InAlO$_3$ (space group R3m), (11-20) surface plane, 6.5 Å thin film
functional: GGA-PBEsol
ionisation energy: 6.56 eV

WMoS2Se2 (space group Pm), sheet, 3 layers
functional: vdW-DF-cx
remark: doubtful
ionisation energy: 5.88 eV

4H-zinc(II) sulfide (space group P6$_3$mc), (10-10) surface plane, 10.0 Å thin film
functional: GGA-PBE
ionisation energy: 5.85 eV
observed: ZnS (phase not stated): ionisation energy 7.5 eV

GaAl4P5 (space group I-4m2), (100) surface, 7.8 Å film
functional: r2SCAN meta-GGA
ionisation energy: 5.96 eV

Al$_3$P$_2$As (space group Imm2), (010) surface plane, 17.8 Å thin film
functional: WC
ionisation energy: 5.47 eV

KF (space group Fm-3m), (001) surface, 15.9 Å film
functional: DFT-LDA
ionisation energy: 6.41 eV
observed: KF (Fm-3m): ionisation energy 10.44 eV (photoelectric threshold)

ordered HfS$_{1.5}$Se$_{0.5}$, neutral S monovacancy (site 1 of 3) in a sheet, 36 atoms per supercell
functional: HSE06 hybrid DFT
remark: doubtful
ionisation energy: 4.81 eV

ordered Mg$_{0.5}$Zn$_{0.5}$O, (11-20)-oriented slab, around 8 Å thick, {110} surface in the parent cubic setting
functional: GGA-PBE
ionisation energy: 4.65 eV

hafnium dioxide, (001)-oriented slab, around 10 angstroms thick, outermost oxygen swapped out for sulfur
functional: r2SCAN meta-GGA
ionisation energy: 7.29 eV

LaAsO3 (space group P21/m), (001) surface, 6.1 Å film
functional: GGA-PBEsol
ionisation energy: 5.11 eV

BiSbTe$_3$ (space group R3m), isolated sheet, 2-layer-thick film
functional: DFT-LDA
remark: doubtful
ionisation energy: 5.08 eV

ordered Hg$_{0.5}$Cd$_{0.5}$Se, (11-20)-oriented slab, around 9 Å in thickness
functional: r2SCAN+D3(BJ)
ionisation energy: 5.93 eV

GaAlN2 (space group P3m1), (11-20) surface, 7.8 Å film
functional: DFT-LDA
ionisation energy: 5.94 eV

zinc-blende mercury(II) selenide, (110) surface plane, 6.6 Å thin film
functional: GGA-PBE
ionisation energy: 5.34 eV
observed: HgSe (F-43m): ionisation energy 5.8 eV (photoelectric threshold)

β-trigermanium tetranitride (space group P6$_3$/m), (0001) surface plane, 4.6 Å thin film
functional: HSE06 hybrid DFT
ionisation energy: 6.80 eV

HfZrO4 (space group Pmmn), (100) surface, 5.4 Å film
functional: GGA-PBE
ionisation energy: 4.87 eV